First-principles data

With PBE, we obtain for tetragonal Ir₂SiB₂ [I4/mmm, #139] a formation energy of -0.2 eV per atom.
Measurements on CaAl2 (Fd-3m) find a formation enthalpy of -100 kJ/mol, or -0.346 eV/atom. Calculations on C15 CaAl₂ [Fd3̄m, #227] with PBE yield a formation energy of -0.3 eV per atom.
With our DFT code (PBEsol), we obtain for Si: the Si(001) surface with 4 Ge added, structure 9c667d an energy from the start of -2.48 eV.
Calculations on orthorhombic perovskite strontium zirconate [Pnma, #62] with HSE06 yield a calculated least direct gap of 4.90 eV.
Calculations on the point defect Hᵢ in hexagonal TmRh₃B₂ [P6/mmm, #191] with r²SCAN (remark: 4f moments left out) yield a binding energy of one added H atom of -0.42 eV, a volume that one added H atom takes up of 3.1 Å³ and a change of the cell's net moment with one H atom added of 0.00 μB.
Calculations on orthorhombic cesium lithium tungstate (CsLiWO₄) [C222₁, #20] with r²SCAN yield a formation energy of -2.4 eV per atom.
With PBEsol, harmonic, we obtain for cubic LuPdTe [F4̄3m, #216] a lowest optical phonon at Γ (negative if imaginary) by PBEsol of 109 cm⁻¹, a highest phonon at Γ without the LO shift by PBEsol of 131 cm⁻¹, a lowest phonon among the waves that double the cell (negative if imaginary) by PBEsol of -23 cm⁻¹, a most imaginary phonon (negative, or 0 if there is none) by PBEsol of -23 cm⁻¹ and a top of the phonon spectrum by PBEsol of 144 cm⁻¹.
Calculations on monoclinic Y₂ScO₃Cl₃ [C2/m, #12] with r²SCAN yield a calculated band gap of 4.5 eV.
Calculations on Cs3MgBrCl4 [I4/mcm] with r2SCAN+rVV10 yield a density of 3.40 g/cm³, an energy above competing phases of 20 meV/atom and a cohesive energy of 3.47 eV/atom.
With r²SCAN, we obtain for tetragonal ZrNiCuSi₂ [P4/nmm, #129] a density of 6.43 g/cm³, an energy above competing phases of 13 meV/atom, a cohesive energy of 5.40 eV/atom and a states at Fermi level of 0.41 per eV per atom.
Calculations on monoclinic BaBeSe₂ (001) [C2/c, #15] with r2SCAN+rVV10 yield a surface energy of 0.5 J/m².
Calculations on RbAuF6 [Pa-3] (no spin) with r²SCAN yield a volume of 17 Å³ per atom.
With B3LYP-D3(BJ), we obtain for HF with trifluoroacetic acid, 280 °C, 3000 Pa (remark: the pressure is the additive's, beside 1,000 Pa of HF) a helper's saddle energy on nitride of -0.45 eV and a helper's saddle energy on oxide of 0.26 eV.
Calculations on Tb2W2Si2C [I4/mmm] with r²SCAN yield a volume of 18 Å³ per atom.
With HSE06, we obtain for monoclinic neodymium tantalate (NdTaO₄) [C2/c, #15] (remark: 4f levels left out) a calculated band gap of 5.8 eV.
With r2SCAN+rVV10, we obtain for cubic CaThIr [F4̄3m, #216] a formation energy of -0.5 eV per atom.
Calculations on hexagonal LaNiAl (101̄0) [P6̄2m, #189] (without spin polarization) with r²SCAN yield a surface energy of 1.2 J/m².
Calculations on rhombohedral Rh₃PbB₂ [R3̄m, #166] with r2SCAN+rVV10 yield a density of 10.91 g/cm³, an energy above competing phases of 66 meV/atom, a cohesive energy of 5.81 eV/atom and a states at Fermi level of 0.58 per eV per atom.
With DD-r2SCANH with spin-orbit coupling, we obtain for tetragonal CsLi₂F₃ [P4/mmm, #123] an excess of the least direct gap over the band gap by DD-r2SCANH of 0.10 eV.
With HSE06, we obtain for monoclinic cadmium tellurate (CdTeO₄) [P2/c, #13] a calculated band gap of 2.3 eV.
Calculations on cubic Ca₂₆HgS₂₇ [Fm3̄m, #225] with r²SCAN yield a density of 2.81 g/cm³ and a cohesive energy of 4.85 eV/atom.
Calculations on monoclinic thallium metaphosphate (TlPO₃) [P2₁/c, #14] with r²SCAN yield a magnetic moment of 0.0 μB per atom.
With VASP (PBEsol), we obtain for GaP with 1.2×10¹⁵ cm⁻³ Cd at +0.52% strain (remark: the next with an even envelope) a splitting to the next level of 27.4 meV.
With r²SCAN, we obtain for orthorhombic UAl₂Si₂ [Cmmm, #65] a formation energy of -0.2 eV per atom.